Simulation summary

Task: estimate the ωB97X-D3(BJ) result for gaseous AlMe2Br⁺ (doublet, cation of: bromodimethylaluminium).
Answer: zero-point energy 1.926 eV

Task: estimate the r²SCAN+rVV10 result for polar orthorhombic (Pca21) HfO2 with Al on 6.25% of the cation sites and compensating vacancies on 1.56% of the O sites ((001) film at -1% biaxial strain, one quasi-random Hf30Al2O63 cell, uniform polarization reversal through the tetragonal structure) (remark: not checked against measurements; the tetragonal structure is distorted).
Answer: polarization reversal barrier 69.2 meV per formula unit, total energy change on polarization reversal with the dopant configuration frozen 39.5 meV per formula unit and switched charge density along c divided by two (P<sub>s</sub>) 49.0 μC/cm²

Task: estimate the r²SCAN+rVV10 on rescaled PBEsol geometries result for brittle cleavage along a (110) sheet of Ni solutes occupying Fe lattice sites in Fe in #229 (4.55 Ni per nm² or 1 per 4 primitive cells of the plane, neutral cell, cut between atomic planes 1.97 Å apart) (remark: not checked against measurements).
Answer: change in unrelaxed cleavage energy per Ni atom with respect to the pristine crystal -0.17 eV, rigid-block cohesive strength estimated at the separation of maximum traction in PBEsol 34.8 GPa and relative change in cohesive strength vs. the pure crystal (estimated at the separation where the PBEsol traction peaks) -0.5 %

Task: estimate the r2SCAN result for an In atom (with a share of the trapped electrons; neighbours O at 2.08, 2.15 and 2.20 Å; nearest metal Ga at 2.75 Å; 1.77 Å from the defect) at an O vacancy (charge 0; the missing O was bonded to 1 In and 3 Ga; nearest metals In at 1.8 Å, Ga at 2.0 Å, Ga at 2.3 Å, Ga at 2.3 Å and Zn at 3.5 Å) in amorphous InGaZnO_x (In/Ga/Zn molar ratio 2/3/1) (remark: such values missed their lab check, which had only other elements; a learned potential made the glass).
Answer: ¹¹⁵In quadrupole coupling C_Q (eQV_zz/h) -281 MHz and EFG tensor asymmetry 0.73

Task: estimate the r²SCAN+rVV10 on rescaled rev-vdW-DF2 geometries result for Ag in place of one Si atom 4.2 Å below the Ru/Si-terminated CsCl-type RuSi(110) surface (remark: the same calculation in rev-vdW-DF2 missed its lab check on pure metals).
Answer: substitution energy of Ag for Si relative to bulk Ag and bulk Si 3.09 eV

Task: estimate the CCSD(T)//ωB97X-D3(BJ) result for the gas-phase abstraction Zn(CH3)2 + H → Zn(CH2)(CH3) + H2.
Answer: ΔH<sub>rxn</sub> at 298 K -15.5 kJ/mol

Q: What does PBE0-D3(BJ)/SMD//B3LYP-D4 give for the aqueous cleavage of the Si-O bond of SiF3-OSO2OH (a cluster model of SiO2 in sulfuric acid) by acid hydrolysis with H3O⁺ (3 further explicit waters, etchant at 1 mol/L, associative path) (remark: this method missed its lab check; probably too high, as the hydronium must stay beside the bond)?
A: The Gibbs free energy change at 25 °C on going from the separated reactants to transition state 4 (breaking of the Si-O bond) is 11.6 kJ/mol and the Gibbs free energy change from the separated reactants to the product complex at 25 °C is -11.0 kJ/mol.

Q: What does PBEsol give for tetragonal (P42/nmc) Hf0.5Zr0.5O2 with Gd on 6.25% of the cation sites and compensating vacancies on 1.56% of the O sites (clamped to the polar phase's (001) plane at -1% biaxial strain, in its own lowest orientation, one quasi-random Hf15Zr15Gd2O63 cell) (remark: not checked against measurements; the tetragonal cell is distorted, and is tetragonal only on average)?
A: The average high-frequency dielectric constant ε<sub>∞</sub> is 5.26.

Task: estimate the HSE06 on r²SCAN geometries result for the Frank–Shockley partial in InN in P63mc (Burgers vector 1/6⟨2-203⟩, line along ⟨11-20⟩, fault plane (0001), lowest core structure found, dipole array with cores 15 Å apart) (remark: this method missed its lab check; the cell has little or no gap, so it may not be converged; bands overlap or are partly filled).
Answer: highest occupied electronic state of the two cores, referenced to the bulk valence band edge (bulk E<sub>g</sub> = 0.68 eV) 1.50 eV and lowest unoccupied level relative to the bulk VBM (over both cores, bulk band gap 0.68 eV) 1.58 eV

Q: What does r²SCAN+rVV10 on rev-vdW-DF2 geometries give for an ordered monolayer of the carboxylic acid C13H10O2 (R-COOH → RCOO* + ½ H2, R = biphenyl-4-yl) on bare W(110) (3.54 molecules per nm², 1 per cell) (remark: not checked against measurements; a carboxylate has bent over, and binds through its carbon too)?
A: The SAM formation energy per molecule vs the unfunctionalized surface and gas-phase precursor (negative if exothermic) is -2.94 eV.

Task: estimate the rev-vdW-DF2 result for the reaction SiO* → O* + Si* on Ru(10-11).
Answer: stretched O-Si bond length in the TS geometry (bond breaking) 2.10 angstrom, imaginary frequency of the transition state (magnitude, rigid slab) 274 cm-1, net charge on the adsorbate at the saddle point (Bader partitioning) -0.31 e and ZPE difference between transition state and initial state -0.03 eV

Task: estimate the one-shot HSE06 on r²SCAN+rVV10 orbitals and geometries result for an unsupported (110) slab of rutile SnO<sub>2</sub> (space group P42/mnm) containing 5 cation layers (bare) (remark: not checked against measurements; a one-shot gap may be too wide; the k-mesh can miss a band edge).
Answer: electron affinity measured from the bulk E<sub>C</sub> to the mean of the two surface vacuum levels 6.21 eV

Q: What does CCSD(T)//ωB97X-D3(BJ) give for the gas-phase ion-pair formation e⁻ + CoCl(OH) → Co(OH)⁺ + Cl⁻ + e⁻ (remark: not checked against measurements)?
A: The reaction threshold energy from thermochemistry at 0 K is 9.00 eV.

Task: estimate the ωB97M-V//ωB97X-D3(BJ) result for the gas-phase ion-pair formation e⁻ + WF5(OEt) → WF4(OEt)⁺ + F⁻ + e⁻ (remark: not checked against measurements).
Answer: reaction threshold energy from thermochemistry at 0 K 9.38 eV

Q: What does HSE06 give for Mo<sub>Ge</sub> in cristobalite-like GeSe<sub>2</sub> in #122?
A: The E<sub>ZPL</sub> (electron capture, initial charge +1) is 1.66 eV, the Franck-Condon shift d<sub>FC</sub> for capture of an electron by a center of charge +1 is 0.30 eV, the mean phonon energy ħω for electron capture at q = +1 is 27 meV, the lower bound on the electron–phonon coupling strength (Huang–Rhys S) for electron capture at defect charge +1 is 11.3, the configuration-coordinate crossing-point barrier for electron capture by the +1 charge state is 1.52 eV and the E<sub>em</sub> (radiative e⁻ capture, initial charge +1) is 1.35 eV.

Q: What does PBE0-D3(BJ)/SMD//B3LYP-D4 give for the aqueous cleavage of the Si-H bond of Si(OSiH3)(SiH3)(OH)-H (a cluster model of silicon with oxygen) by F⁻ (3 further explicit waters, etchant at 1 mol/L, associative path) (remark: this method missed its lab check)?
A: The Gibbs free energy of association of the separated reactants into the reactant complex at 25 °C is 23.1 kJ/mol, the first transition-state free energy referenced to the reactants at infinite separation (silicon–fluorine bond formation, 25 °C) is 41.2 kJ/mol, the Gibbs energy of the addition intermediate at 25 °C measured from the isolated reactants is 26.8 kJ/mol, the free energy of the second transition state (Si–H bond breaking with 2 hydrogen transfers) with respect to the isolated reactants at 25 °C is 61.9 kJ/mol and the Gibbs free energy change from the separated reactants to the product complex at 25 °C is -62.5 kJ/mol.

Q: What does r²SCAN-D4/SMD//B3LYP-D4 with 12 explicit outer waters give for the aqueous equilibrium [Zn(H2O)6]²⁺ + C10H12N2O8⁴⁻ ⇌ [Zn(C10H12N2O8)]²⁻ + 6 H2O (ligand, in any protonation state: ethylenediaminetetraacetate) (remark: the same calculation in ωB97M-V/SMD missed its lab check; the method's mean absolute error on like measurements is 1.9 log units)?
A: The log K for binding at 25 °C is 31.8.

Task: estimate the ωB97M-V without VV10//ωB97X-D3(BJ) result for gaseous SiMe2(iBu) (name: isobutyldimethylsilicon) (remark: not checked against measurements).
Answer: static isotropic electronic polarizability α<sub>iso</sub> 16.3 Å³

Task: estimate the r²SCAN on HSE06 geometries result for Ta<sub>i</sub> in beta-Si<sub>3</sub>N<sub>4</sub> (charge -2, spin 1/2, about C1 symmetry, nucleus: Si with 4 N at 1.83 to 1.93 Å, 2.85 Å from the atom with the most spin) (remark: a lower, rearranged state exists).
Answer: local spin population from Voronoi analysis 0.012 electrons

Q: What does HSE06 give for monoclinic ZrO<sub>2</sub> of space group P21/c doped with Al (6.25% of cation sites) and Y (6.25% of cation sites), compensated by vacancies on 3.12% of O sites (stress-free, one quasi-random Zr28Al2Y2O62 cell)?
A: The mean static relative permittivity at constant strain is 18.8, the lowest principal static κ at fixed strain is 16.6, the intermediate principal component of the static permittivity tensor (clamped) is 19.3 and the maximum principal value of the clamped static dielectric tensor (constant strain) is 20.4.

Q: What does r²SCAN+rVV10 give for anatase-phase TiO<sub>2</sub> doped with 1 Ti-site and 1 interstitial Zn per 8-formula-unit cell (lowest arrangement found, stress-free, space group P1, the ideal anatase cell's axes a ≤ b) (remark: not checked against measurements; includes local shifts around the defects)?
A: The mean polar displacement Δ_Ti along a is 0.022 angstrom, the average Ti polar off-centering along b is 0.021 angstrom and the average polar displacement of Ti along c is 0.014 angstrom.

Q: What does r²SCAN+rVV10 give for the reaction O-H* + RuCpEt(CO)2 → O-Ru(C5H5)(CO)2* + C2H6 (RuCpEt(CO)2 = dicarbonyl(cyclopentadienyl)(ethyl)ruthenium) on amorphous SiO<sub>2</sub> with 4.1 OH per 100 Å² of surface (1.45 nm² cell) (remark: this method missed its lab check on barriers; an approximate top, which may be no true saddle; one patch of a glass that a learned potential made; the slab has a lower form)?
A: The activation barrier from the adsorbed state is 1.19 eV and the E<sub>TS</sub> − E(separated reactants) is 0.11 eV.

Task: estimate the r2SCAN result for Zn<sub>i</sub> in wurtzite AlN (in the lowest form on its migration path) (remark: a rival form or path lies close; not checked against measurements).
Answer: relaxation volume in charge state 0 17.7 Å³

Task: estimate the r²SCAN molecular dynamics result for one impact of a neutral 25 eV Ar atom on p(2×2)-reconstructed Si(100) (initially bare, buckled dimers) after an uptake of 10.2 Cl atoms nm⁻² (incident along the normal, on a line that passes 1.55 Å from Cl 0.7 Å below the top and 1.81 Å from Cl 1.9 Å below the top, slab at 0 K, at the moment of the greatest force on the projectile) (remark: one trajectory, not a mean).
Answer: projectile force F<sub>proj</sub> 15.6 eV/Å, distance between the projectile and the nearest Cl atom 1.92 angstrom, vertical distance of the projectile below the host's top atom (negative above it) 1.09 angstrom and projectile KE 11.11 eV

Q: What does PBE0-D3(BJ) give for gaseous AlH(CH3)I?
A: The central Al to ligand C bond distance is 1.939 angstrom, the central Al to ligand H bond distance is 1.579 angstrom, the central Al to ligand I bond distance is 2.484 angstrom, the IAO atomic charge at the Al center is 0.81 e and the q<sub>Bader</sub> of the central Al is 2.22 e.

Task: estimate the LAK with a full core hole on r²SCAN geometries result for the O atom (of those within 4 Å) whose 1s level changes most at an O vacancy (charge +2) in amorphous InGaZnO_x (In/Ga/Zn molar ratio 2/1/2) (remark: such values missed their lab check; a learned potential made the glass; some sites include a lasting rearrangement of the glass).
Answer: onset energy E<sub>onset</sub> of the O K absorption edge at 0.25 Mb (average of 16 site values, 1 eV broadening, calibrated against the measured ZnO peak) 531.49 eV, lowest site-resolved O K-edge NEXAFS onset (16 sites, threshold of 0.25 Mb, spectra broadened by 1 eV and calibrated to the experimental peak of ZnO) 529.94 eV, O K-edge XANES onset energy (maximum across 16 sites, 0.25 Mb cross-section criterion, 1 eV broadening, energy scale aligned with the measured ZnO peak) 532.24 eV, 1σ width of the distribution of O K-edge absorption onset energies over 16 sites 0.57 eV, O K-edge NEXAFS centroid position (528 to 548 eV, broadened by 1 eV, energy axis calibrated on the experimental ZnO peak, mean of 16 absorbing sites) 538.36 eV and spectral centre of mass of the O K-edge absorption (528 to 548 eV, 1 eV smearing, calibrated using the measured peak of ZnO, minimum among 16 sites) 538.02 eV

Task: estimate the r2SCAN result for substitutional F at the O site in a-InGaZnO with In:Ga:Zn = 1:1:2 (charge -1, as a fluoride ion, with two electrons trapped near it, with F bonded to Ga at 1.93 Å, Ga at 2.01 Å) (remark: a learned potential made the glass; in a larger cell the conduction band may take its electrons).
Answer: wavenumber of the highest harmonic normal mode of the defect in a frozen host 386 cm-1 and net Bader charge of that fluorine atom -0.79 e

Q: What does optB88-vdW//rev-vdW-DF2 give for N,N'-dimethylacetamidinate transfer from adsorbed Al(CH<sub>3</sub>CH(CH<sub>2</sub>)CH<sub>3</sub>)(Me-amd) to the Al/Co-terminated CoAl(110) surface leaving adsorbed Al(CH<sub>3</sub>CH(CH<sub>2</sub>)CH<sub>3</sub>) (Me-amd: N,N'-dimethylacetamidinate) (remark: this method puts whole depositions too far uphill)?
A: The ΔE<sub>rxn</sub> (species adsorbed separately) is -0.01 eV.

Task: estimate the LDA result for antipolar orthorhombic Hf<sub>0.5</sub>Zr<sub>0.5</sub>O<sub>2</sub> (space group Pbca) in which vanadium substitutes for 6.25% of the cations and nitrogen for 3.12% of the anions (stress-free, one quasi-random Hf15Zr15V2O62N2 cell) (remark: not checked against measurements).
Answer: shortest cell edge in the pseudocubic setting 4.948 angstrom, b<sub>pc</sub> (a<sub>pc</sub> ≤ b<sub>pc</sub> ≤ c<sub>pc</sub>) 5.002 angstrom and maximum pseudocubic lattice parameter 5.176 angstrom

Q: What does r²SCAN+rVV10 give for the reaction Hf-O + H2 → Hf-H + H-O of one molecule with one Hf-O bond in a-HfO<sub>2</sub> (at one 1.91 Å bond picked for a low product, with the attacked Hf bonded to 6 O, and the leaving O to 2 Hf at an angle of 140° to the bond) (remark: barely checked against measurements; a learned potential made the glass; other bonds change too; probably about 0.2 eV too low, to judge by coupled cluster on molecules; the search is unsure in glasses with a metal; includes the molecule's move from another atom, where it may react more easily; the attacked bond doesn't fully break)?
A: The activation barrier ΔE‡ referenced to the molecule's most stable precursor state at the bond is 0.86 eV.

Task: estimate the r²SCAN+rVV10 result for one Ar atom in a-Nb<sub>2</sub>O<sub>5</sub> (at one cell's bottleneck, in a ring of 6 Nb and 6 O atoms, centred 2.04 Å from the nearest atom of the undisturbed glass, closest contact Ar to O 2.71 Å, at the transition state) (remark: a learned potential made the glass; bonds of the glass change).
Answer: largest harmonic wavenumber of the guest species with the host immobilized 220 cm-1 and 2nd highest guest harmonic frequency in the frozen-host approximation 200 cm-1

Task: estimate the CCSD(T)//PBE0-D3(BJ) result for the gas-phase reaction HfCpCl3 → HfCl3 + Cp (remark: not checked against measurements).
Answer: enthalpy of reaction at 298 K 438.3 kJ/mol